Calculated properties

compound, symmetry, system, theory, remark, result
Ti(NH2)F2(ad) → Ti(HF)(NH)F(ad) on TiN(100) (N/Ti-terminated), -, -, RPBE//rev-vdW-DF2, this method puts whole depositions too far uphill, "reaction energy relative to isolated adsorbed species, without coadsorbate interactions 2.04 eV"
alpha-aluminum oxide, -, "Ge_Al center, charge state -3, off-center Ge, free-carrier scattering neglected, defect concentration 1×10²⁰ cm⁻³, 300 K, RTA", PBEsol (partly with r²SCAN force constants) + T-matrix and Boltzmann transport, the same calculation in r2SCAN missed its lab check on dopants that give free carriers; the defect's scattering is probably a little low; may not be converged in the phonon mesh, upper cutoff frequency for 50% of the cumulative phonon thermal conductivity 4.1 THz; cutoff phonon mean free path for 50% accumulation of κ_lat 32 nm
orthorhombic disilicon dinitride oxide, #36, Au_i center, r2SCAN, the spin is unsure; a lower state may be missing, unpaired-spin count for q = +2 1; unpaired-spin count for q = +1 0.0; unpaired-spin count for q = 0 1; unpaired-spin count for q = -1 0.0; Au local moment for q = +2 (PAW sphere) 0.35 μB; Au local moment for q = 0 (PAW sphere) 0.37 μB
methyl-functionalized amorphous SiO2 (model of SiOCH) with 2.8 Si-CH3/nm² and 1.4 OH/nm², -, "bis(ethylcyclopentadienyl)ruthenium adsorbed on a full inhibitor layer of 1,3-diisopropylimidazol-2-ylidene (bound by IiPr + H* → C9H17N2*; 0.7 per nm²), 1.45 nm² supercell", transition-state theory on ωB97M-V//r²SCAN+rVV10, not checked against measurements; one patch of a glass that a learned potential made; the slab may have a lower form; with estimated vibrations, "Ea(molecular desorption, 250 °C) in the Arrhenius rate law 0.85 eV; log10 of the first-order rate constant for molecular desorption in s⁻¹ at 150 °C 8.1; log10 of the first-order rate constant for molecular desorption in s⁻¹ at 250 °C 10.1; log10 of the first-order rate constant for molecular desorption in s⁻¹ at 350 °C 11.4"
GaF3 (bulk), R-3c, etch reaction GaF3(s) + CH4(g) → GaF2(CH3)(g) + HF(g), ωB97M-V//r²SCAN+rVV10, only r2SCAN+rVV10 has a lab check's verdict, ΔE_rxn per atom removed (overall reaction) 3.23 eV
gas-phase formation of Ga(SiH3)(CH3)2 and CH4 from Ga(CH3)3 and SiH4 by silylation, -, -, ωB97M-V//ωB97X-D3(BJ), not checked against measurements, ΔHr(T = 298 K) -22.0 kJ mol⁻¹; Gibbs free energy of reaction at 100 °C and 1 bar -26.7 kJ mol⁻¹; Gibbs free energy of reaction at 200 °C and 1 bar -27.9 kJ mol⁻¹; Gibbs free energy of reaction at 300 °C and 1 bar -29.0 kJ mol⁻¹; Gibbs free energy of reaction at 400 °C and 1 bar -30.0 kJ mol⁻¹
gas-phase DEA pathway from Al(OH)3 to the fragment anion OH⁻ and its neutral counterpart Al(OH)2, -, -, ωB97M-V//ωB97X-D3(BJ), not checked against measurements, thermochemical threshold at 0 K 3.86 eV
"F–Al pair (neutral atoms, isolated)", -, "head-on approach along the lowest potential curve found, at the stated c.m. energy", scalar-relativistic Hartree-Fock, not checked against measurements, minimum approach distance at an energy of 1000 eV 0.3231 Å; minimum approach distance at an energy of 3000 eV 0.1919 Å
surface reaction Ir(C2H5)(CO)3* + H* ⟶ Ir(CO)3* + C2H6* on the Al/Ir-terminated IrAl(110) slab, -, -, harmonic transition-state theory on rev-vdW-DF2, this method missed its lab check on barriers, "log10 of the forward reaction rate per site in s⁻¹ at unit coverages and 200 °C 1.8; log10 of the forward reaction rate per site in s⁻¹ at unit coverages and 300 °C 3.6; log10 of the forward reaction rate per site in s⁻¹ at unit coverages and 400 °C 5.0; log10 of the reverse rate constant in s⁻¹ at 300 °C, per site at unit coverages 2.1"
"H atom transfer from adsorbed CH3CH(CH3)NH to the Si-terminated CoSi2(111) surface, leaving CH3CH(CH3)N*", -, -, RPBE//rev-vdW-DF2, -, activation energy from the adsorbed reactant 1.53 eV
clean C54-TiSi2(001) slab, -, "C atom (in C3H9Pt; bonded to 3 H and Pt) of reacted Pt(MeCp)Me3 (split into C3H9Pt (on Si and Ti) and C6H7 (on Ti)), adsorbed at a surface density of 0.64 × 10¹⁴ per cm²", PBEsol ΔSCF on r²SCAN+rVV10 geometries, "its lab check passed, but had no case like this; the thin slab distorts; the surface is metastable, as it has a lower form; other products may be lower", carbon 1s electron binding energy below the Fermi level after calibration against a single experimental peak 283.84 eV
clean Si(001)-2×1, -, "reaction SiH3CH3(g) → SiH2CH3* + H* (dissociative adsorption; SiH2CH3 goes to the Sn atom and H to the Si atom) at the two atoms of one dimer (bare Si and bare Sn), 2.36 nm² cell", r²SCAN+rVV10, the saddle covers only part of the step, "zero-point correction to Ea from the adsorbed state -0.04 eV; ZPE correction to the apparent activation barrier, measured from the separated reactants -0.01 eV"
clean Mo(110), -, "reaction Mo(cht)(CO)3 → Mo(cht)(CO)3* (between the inhibitors; Mo(cht)(CO)3 = tricarbonyl(cycloheptatriene)molybdenum) at a full inhibitor layer of ethanol (bound by EtOH → C2H5O* + ½ H2; 5.9 per nm²), 1.54 nm² surface unit cell, gas-phase pressure of 10 Pa", transition-state theory on optB88-vdW//r²SCAN+rVV10, "not checked against measurements; from a constrained structure, not a true saddle; the inhibitors move aside, over an unknown barrier; the top may be a constrained point on the way into the layer; with estimated vibrations", activation energy for reaction out of the adsorbed state from the Arrhenius equation at 250 °C 1.91 eV; log10(k/s⁻¹) from the adsorbed state at 250 °C -8.3; log10 of the backward rate constant (s⁻¹) at 250 °C -19.3; log10 of the reactive sticking probability at 250 °C -20.1
proton bound to O at the 180° domain wall on (11-20) in R3c LiTaO3, -, "Y-wall geometry, charge state +1, defect at (0.625, 0.875, 0.25) in the paraelectric parent's rhombohedral setting, one defect per 81 Å² of wall area", r²SCAN on r²SCAN+rVV10 geometries, "not checked against measurements; the defect changes its form as the wall passes; uncorrected for its images' field, which can attract the wall", "defect binding energy at the domain wall, where positive values favour binding 0.123 eV; magnitude of ΔE between the domains on either side of the wall 0.007 eV"
N2H4* → 2 NH2* on Hf/N-terminated HfN(100), -, -, optB88-vdW//rev-vdW-DF2, the same calculation in rev-vdW-DF2 missed its lab check; the program warned about an electronic state, activation energy from the adsorbed reactant 0.19 eV; ETS relative to the gas-phase reactant -1.31 eV
hydroxylated wz-ZnO(0001) with 5.6 bridging OH per nm², -, "reaction O-H* + O-ZnEt* → (O)2Zn* + C2H6 (later ligand exchange; following O-H* + ZnEt2 → O-ZnEt* + C2H6; the grafted Zn is bonded to one O and one OH of the surface), 1.08 nm² surface cell", r²SCAN+rVV10, the polar slab has an unscreened field, d(H–C) at the TS (bond formed) 1.31 Å; d(Zn–O) at the TS (bond formed) 2.50 Å; d(O–H) at the TS (bond cleaved) 1.37 Å; d(Zn–C) at the TS (bond cleaved) 2.19 Å; lower bound on the TS imaginary frequency 1038 cm-1